First-principles data

Task: estimate the r2SCAN+rVV10 result for BaSi2 (space group P4332).
Answer: total magnetic moment per atom 0.0 Bohr magnetons per atom

Task: estimate the r²SCAN result for orthorhombic TiAlB4 (space group #71).
Answer: total magnetic moment per atom 0.0 Bohr magnetons per atom

Q: What does r²SCAN give for orthorhombic Cu2NiSiS4 (space group #42)?
A: The total magnetic moment per atom is 0.0 Bohr magnetons per atom.

Q: What does r²SCAN give for triclinic LiAg2VO4 (space group #2)?
A: The total magnetic moment per atom is 0.0 Bohr magnetons per atom.

Q: What does r²SCAN give for chalcopyrite CdGeP2?
A: The total magnetic moment per atom is 0.0 Bohr magnetons per atom.

Q: What does r²SCAN give for tetragonal RbTiF4 (space group #129)?
A: The total magnetic moment per atom is 0.0 Bohr magnetons per atom.

Q: What does r²SCAN give for tetragonal Zr3Al2 (space group #136) (remark: the magnetic order is undecided)?
A: The total magnetic moment per atom is 0.1 Bohr magnetons per atom.

Task: estimate the r²SCAN result for orthorhombic Pt4Au5P (space group #65).
Answer: total magnetic moment per atom 0.0 Bohr magnetons per atom

Task: estimate the r2SCAN+rVV10 result for hexagonal Ca2Si (space group #189).
Answer: total magnetic moment per atom 0.0 Bohr magnetons per atom

Q: What does r²SCAN give for tetragonal Ca12La3SmO14 (space group #99) (remark: 4f moments left out)?
A: The total magnetic moment per atom is 0.0 Bohr magnetons per atom.

Task: estimate the r²SCAN result for LuFe4Si2 (space group Pnnm).
Answer: total magnetic moment per atom 0.0 Bohr magnetons per atom

Task: estimate the r2SCAN+rVV10 result for orthorhombic Co2Al2S5 (space group #26).
Answer: total magnetic moment per atom 0.0 Bohr magnetons per atom

Q: What does r2SCAN+U give for Cu2Cd3O5 (space group P21/c)?
A: The total magnetic moment per atom is 0.0 Bohr magnetons per atom.

Task: estimate the r²SCAN result for hexagonal Mg2BeO3 (space group #189).
Answer: total magnetic moment per atom 0.0 Bohr magnetons per atom

Task: estimate the r²SCAN result for monoclinic GdIn2O4 (space group #8) (remark: the magnetic order is undecided).
Answer: total magnetic moment per atom 0.3 Bohr magnetons per atom

Task: estimate the r2SCAN+rVV10 result for VCu3P2 (space group P42/mcm).
Answer: total magnetic moment per atom 0.0 Bohr magnetons per atom